[DFT (r2SCAN)] CaIr2Si2 [I4/mmm], (001) surface, slab: large: adsorption energy of CO by r2SCAN = -1.18 eV
[DFT (r2SCAN)] fcc iron(311) [Fm-3m]: surface energy = 2.3 J/m² [observed: Fe (γ, Fm-3m): mean surface energy 2.1 J/m² (polycrystal)]
[r²SCAN+rVV10] Bi3AsTe3 [Pm]: net moment = 0.0 μB per atom
[r²SCAN+rVV10] CaPtBi [F-43m]: density = 9.73 g/cm³, cohesive energy = 4.44 eV/atom, states at Fermi level = 0.633 per eV per atom
[DFT (r2SCAN)] Nb3GaSi5 [P3121]: lowest plasma frequency of any direction = 2.83 eV, highest plasma frequency of any direction = 3.66 eV, plasma frequency along a = 2.83 eV, plasma frequency along b = 2.83 eV, plasma frequency along c = 3.66 eV, root-mean-square Fermi velocity = 5.41 10⁵ m/s
[DFT (r2SCAN)] Ba5LaAu2Sc3O10 [Cmcm]: volume = 19 Å³ per atom
[r²SCANh] Ru-Sn compound RuSn [P213]: calculated least direct gap = 0.55 eV, density = 10.77 g/cm³, energy above competing phases = 66 meV/atom
[DFT-PBEsol] Li24CuZn7P4 (lithium copper zinc phosphide) [P3m1], (10-10) facet (remark: perhaps lowered by a distortion): surface energy = 0.8 J/m²
[hybrid DFT (HSE06)] CsTaSe3 (cesium tantalum selenide) [P63mc]: calculated least direct gap = 0.54 eV, calculated band gap with spin-orbit coupling = 0.54 eV
[r²SCAN+rVV10] pyrite-type osmium ditelluride(100): ionization potential = 4.9 eV
[r²SCAN+rVV10] Ba4GeTe2 [Pbam]: net moment = 0.0 μB per atom
[DFT (r2SCAN)] Ce-Pt-In compound CePt4In [F-43m]: energy of formation = -0.9 eV per atom